Computed values

With r2SCAN+rVV10, we obtain for GaAlS3 (#9) a shear modulus μ of 27 GPa and a Young's modulus E of 67 GPa.
With HSE06 hybrid DFT, we obtain for Sr3Al3TaSi2O14 (#150) a magnetic moment per atom of 0.0 μ_B/atom.
With MPB, on r2SCAN+rVV10 with the gap of HSE06, we obtain for PtGeSe (Pca21) a minimum pitch between two waveguides at 1550 nm of 733 nm.
Calculations on potassium thioantimonite (K3SbS3) (#198) with r2SCAN meta-GGA yield a theoretical density of 2.60 g/cm3, a signed distance to the hull of all other phases (positive above) of -108 meV per atom and an E_coh per atom of 3.16 eV/atom.
With r2SCAN meta-GGA, we obtain for Y2MgZn3 (#164) a formation energy from the elements of -0.4 eV/atom.
With r2SCAN+rVV10, we obtain for AgZn2InTe4 (#121) a theoretical density of 5.83 g/cm3, a signed distance to the hull of all other phases (positive above) of 10 meV per atom and an E_coh per atom of 2.80 eV/atom.
Calculations on TeSO5 (#2) with G0W0 with the Bethe-Salpeter equation (from r2SCAN) yield a calculated G0W0+BSE optical gap of 4.88 eV, a lowest direct excitonic transition energy from G₀W₀ and the Bethe–Salpeter equation of 4.89 eV and a calculated exciton binding energy included in the optical gap of 0.96 eV.
Calculations on Nd2CoPtO6 (#14) with r2SCAN+U yield a formation energy from the elements of -2.4 eV/atom.
Calculations on TiTa2Mo (#71) with the Boltzmann equation for a metal (on r2SCAN's electron-phonon coupling, with PBEsol's spin-orbit correction) yield an electron mean free path λ at room temperature (r2SCAN, with any SOC correction) of 3.5 nm, a phonon contribution to the electrical resistivity at room temperature at the r2SCAN level, with any spin-orbit coupling (SOC) correction included of 24.05 μΩ-cm, a line resistivity at 8 nm linewidth and 300 K (square cross-section, r2SCAN with any spin-orbit coupling correction) of 21.1 μΩ-cm, a Drude relaxation time at room temperature (r2SCAN, with any spin-orbit correction) of 6.9 fs, a ρ_max/ρ_min over directions (r2SCAN, SOC-corrected where applicable) of 2.39 and a minimum over directions of the phonon-limited resistivity ρ at room temperature (r2SCAN, with SOC correction if any) of 16.16 μΩ-cm.
With r2SCAN+U, we obtain for a (10-13)-oriented Mg2VO3 surface (#164) (remark: may be polar) a surface energy σ of 1.6 J m⁻².
With r2SCAN meta-GGA, we obtain for Zr3InC (#221) a bulk elastic modulus of 139 GPa.
Calculations on cesium tungstate (Cs2WO4) (#62) with Meep, on r2SCAN+rVV10 with the gap of HSE06 yield a metalens zone efficiency at 532 nm of 15.3 %.
Calculations on Cd5Te4S (#160) with strained cells' levels (r2SCAN, without spin-orbit coupling) yield a deformation potential E_def of the valence band of 2.3 eV.
With r2SCAN meta-GGA, we obtain for VAl (#65) an average volume per atom of 15 Å³ per atom.
With r2SCAN meta-GGA, we obtain for a (10-13)-oriented Sc2Rh3In surface (#164) a surface energy σ of 1.8 J m⁻².
Calculations on Sr2CrO3Cl (#129) with harmonic phonons (r2SCAN+U, with PBEsol+U's Born charges) yield a minimum Γ-point optical phonon frequency using r2SCAN with a Hubbard U correction (imaginary modes negative) of 57 cm-1, a highest Γ-point phonon frequency without LO-TO splitting (r2SCAN+U) of 668 cm-1, a min ωph(q) over cell-doubling q (r2SCAN+U, < 0 if imaginary) of 29 cm-1, a largest imaginary phonon frequency (r2SCAN+U, reported as negative, 0 if none) of 0 cm-1, a highest lattice vibrational frequency from r2SCAN with a Hubbard U correction of 710 cm-1 and a mean phonon wavenumber at the r²SCAN+U level of 275 cm-1.